Computed values

CaMg2Pd (space group Cmcm) by r2SCAN meta-GGA => interband ε2 (3 eV) 5.6, interband ε2 (5 eV) 2.8
MgCuAg₂ (space group No. 225) by r2SCAN meta-GGA => interband ε2 (0.5 eV) 36, interband ε2 (0.75 eV) 7.3, interband ε2 (1 eV) 2.8, interband ε2 (1.25 eV) 1.4, interband ε2 (1.5 eV) 0.80, interband ε2 (2 eV) 0.38
CaPdPtGa₂ (space group No. 119) by r2SCAN meta-GGA => interband ε2 (3 eV) 5.7, interband ε2 (5 eV) 6.0
Ba₂AuSn₃ (space group No. 69) by r2SCAN meta-GGA => interband ε2 (0.5 eV) 28, interband ε2 (0.75 eV) 22, interband ε2 (1 eV) 18, interband ε2 (1.25 eV) 16, interband ε2 (1.5 eV) 21, interband ε2 (2 eV) 16
SrIrPtGa₂ (space group No. 129) by r2SCAN meta-GGA => interband ε2 (3 eV) 10, interband ε2 (5 eV) 4.3
Y₂ScAl₆ (space group No. 191) by r2SCAN meta-GGA => interband ε2 (0.5 eV) 17, interband ε2 (0.75 eV) 23, interband ε2 (1 eV) 26, interband ε2 (1.25 eV) 25, interband ε2 (1.5 eV) 23, interband ε2 (2 eV) 20
Ca₂Pt₂O₇ (space group No. 227) by r2SCAN meta-GGA => interband ε2 (3 eV) 2.8, interband ε2 (5 eV) 6.5
La₄SiBiTe₂ (space group No. 10) by r²SCAN+rVV10 => interband ε2 (0.5 eV) 0.69, interband ε2 (0.75 eV) 0.29, interband ε2 (1 eV) 1.5, interband ε2 (1.25 eV) 6.0, interband ε2 (1.5 eV) 8.7, interband ε2 (2 eV) 6.8
CaMg14Si (space group Amm2) by r2SCAN meta-GGA => interband ε2 (3 eV) 4.3, interband ε2 (5 eV) 1.1
Y2Pd2Pt4P (space group I4/mmm) by r2SCAN meta-GGA => interband ε2 (3 eV) 11, interband ε2 (5 eV) 8.2
Ca₅Mg₆ (space group No. 12) by r2SCAN meta-GGA => interband ε2 (0.5 eV) 92, interband ε2 (0.75 eV) 52, interband ε2 (1 eV) 30, interband ε2 (1.25 eV) 20, interband ε2 (1.5 eV) 14, interband ε2 (2 eV) 7.5
Y₄Pt₃Ag (space group No. 6) by r2SCAN meta-GGA => interband ε2 (0.5 eV) 53, interband ε2 (0.75 eV) 53, interband ε2 (1 eV) 38, interband ε2 (1.25 eV) 25, interband ε2 (1.5 eV) 16, interband ε2 (2 eV) 12
YNi₂As₂ (space group No. 139) by r2SCAN meta-GGA => interband ε2 (0.5 eV) 35, interband ε2 (0.75 eV) 46, interband ε2 (1 eV) 35, interband ε2 (1.25 eV) 26, interband ε2 (1.5 eV) 18, interband ε2 (2 eV) 15
HoIn (space group No. 221) by r2SCAN meta-GGA => interband ε2 (3 eV) 12, interband ε2 (5 eV) 4.5
ThRu₄B₄ (space group No. 142) by r2SCAN meta-GGA => interband ε2 (3 eV) 18, interband ε2 (5 eV) 11
ScB₂C₂ (space group No. 55) by r2SCAN meta-GGA => interband ε2 (0.5 eV) 11, interband ε2 (0.75 eV) 6.8, interband ε2 (1 eV) 5.5, interband ε2 (1.25 eV) 4.2, interband ε2 (1.5 eV) 4.9, interband ε2 (2 eV) 5.7
ZrTi₂Co (space group No. 62) by r2SCAN meta-GGA => interband ε2 (0.5 eV) 77, interband ε2 (0.75 eV) 53, interband ε2 (1 eV) 41, interband ε2 (1.25 eV) 33, interband ε2 (1.5 eV) 30, interband ε2 (2 eV) 29
WNiPt₂ (space group No. 47) by r2SCAN meta-GGA => interband ε2 (3 eV) 22, interband ε2 (5 eV) 8.8
CaV₂Ir₂ (space group No. 139) by r2SCAN meta-GGA => interband ε2 (3 eV) 12, interband ε2 (5 eV) 14
NbRu₆Al₅ (space group No. 71) by r2SCAN meta-GGA => interband ε2 (0.5 eV) 70, interband ε2 (0.75 eV) 43, interband ε2 (1 eV) 30, interband ε2 (1.25 eV) 18, interband ε2 (1.5 eV) 12, interband ε2 (2 eV) 9.5
SrAg₄Au₂ (space group No. 65) by r2SCAN meta-GGA => interband ε2 (3 eV) 3.2, interband ε2 (5 eV) 4.5
Au₄Zn₃In (space group No. 51) by r2SCAN meta-GGA => interband ε2 (3 eV) 6.6, interband ε2 (5 eV) 3.0
SrPtIn (space group No. 189) by r2SCAN meta-GGA => interband ε2 (3 eV) 10, interband ε2 (5 eV) 4.8
La2Au2Bi (space group P4/mbm) by r²SCAN+rVV10 => interband ε2 (3 eV) 11, interband ε2 (5 eV) 6.8
CrMn6Ge6 (space group P6/mmm) by r2SCAN meta-GGA => interband ε2 (3 eV) 16, interband ε2 (5 eV) 12
Mo₂FeCo₃ (space group No. 194) by r2SCAN meta-GGA => interband ε2 (3 eV) 26, interband ε2 (5 eV) 8.7
LaZn₃ (space group No. 166) by r2SCAN meta-GGA => interband ε2 (3 eV) 10, interband ε2 (5 eV) 8.4
IrGa2 (space group Cmcm) by r2SCAN meta-GGA => interband ε2 (0.5 eV) 12, interband ε2 (0.75 eV) 11, interband ε2 (1 eV) 12, interband ε2 (1.25 eV) 14, interband ε2 (1.5 eV) 13, interband ε2 (2 eV) 12
Sc₆Ni₂In (space group No. 71) by r2SCAN meta-GGA => interband ε2 (3 eV) 12, interband ε2 (5 eV) 6.3
YCu₂ZnGa (space group No. 44) by r2SCAN meta-GGA => interband ε2 (3 eV) 8.1, interband ε2 (5 eV) 7.7
YNi₂RuGa₄ (space group No. 166) by r2SCAN meta-GGA => interband ε2 (3 eV) 12, interband ε2 (5 eV) 8.8
MgVRuRh (space group No. 216) by r2SCAN meta-GGA => interband ε2 (0.5 eV) 48, interband ε2 (0.75 eV) 48, interband ε2 (1 eV) 44, interband ε2 (1.25 eV) 43, interband ε2 (1.5 eV) 44, interband ε2 (2 eV) 44